1. 4H-silicon carbide [P63mc], Sc dopant on a Si site paired with a Mg dopant on a Si site, 4H polytype, charge -1, spin 1, on the hexagonal site of Si and the quasi-cubic site of Si, about C1 symmetry, nucleus: Mg with 4 C at 2.06 to 2.14 Å, part of the defect, 2.09 Å from the atom with the most spin: DD-PBE0 on HSE06 geometries (remark: the ground state is unsure) ²⁵Mg quadrupolar coupling constant C_Q -13.4 MHz, Voronoi spin population of the atom 0.071 electrons
2. a-In-Zn-O (cation ratio In:Zn = 1:5), Zn atom (bonded to 4 O; 3.93 Å from the defect) at an O vacancy (charge +2; the missing O was bonded to 2 In and 2 Zn; nearest metals Zn at 2.0 Å, In at 2.4 Å, Zn at 2.6 Å, In at 2.9 Å and Zn at 3.3 Å): LAK on r2SCAN geometries (remark: such values missed their lab check; a learned potential made the glass) C_Q(⁶⁷Zn) -17.6 MHz